[PBE] ordered BaZr0.5Ti0.5O3 [Fm-3m], neutral Zr monovacancy, periodic cell with 40 atoms (remark: doubtful: the moment doesn't fit the electron count, so bands are partly filled on this k-mesh): total spin magnetic moment of the cell = 3.334 Bohr magnetons, maximum site-projected spin moment = 0.324 Bohr magnetons
[HSE03] FeTi2P2Cl2 [P1], Se substituting for P (4-fold site), 1 in 8: total spin magnetic moment of the cell = 7.088 Bohr magnetons, maximum site-projected spin moment = 2.714 Bohr magnetons